| Crystal | Case | Theory | Remark | O 1s XPS binding energy shift (initial-state approximation) referenced to the mean of all O sites in the defect-free film [eV] | O 1s binding energy shift in the initial-state approximation, relative to the same atom without the defect [eV] |
|---|---|---|---|---|---|
| indium gallium oxide (amorphous, 1 In per 2 Ga) | O atom (bonded to 3 Ga; 3.78 Å from the defect) at interstitial H (charge +1; as a hydroxyl; nearest metals Ga at 2.4 Å, Ga at 2.5 Å, In at 3.0 Å, Ga at 3.2 Å and Ga at 3.3 Å) | DFT-r2SCAN | not checked against measurements; a learned potential made the glass; includes a lasting rearrangement of the glass; without the cell's charged background, about 0.2 eV higher per unit of positive charge; with the core hole its sign may differ | 0.33 | 0.13 |